First-principles data

r2SCAN run on V_O near the interface of m-HfO2 (001) over amorphous SiO2, interface 2 + 0.8 Å into m-HfO2, 2 hafnium neighbours (remark: one site in one model; a lower state of another sort isn't counted; the same calculation in HSE06 missed its lab check) finished: thermodynamic transition level ε(+2/+1) referenced to the valence band maximum of monoclinic HfO2 = 2.85 eV